Computed values

ordered LiSr<sub>0.5</sub>Ca<sub>0.5</sub>N (space group P2<sub>1</sub>/m), element: Li, temperature: 600, vacancies: 2 by PET-MAD corrected by r2SCAN, by classical dynamics (remark: perhaps an upper limit) -> log10 Li self-diffusivity (or upper limit) in MD simulations with a DFT-corrected force field at T = 600 K and 2% Li-site vacancy concentration -5.43 cm²/s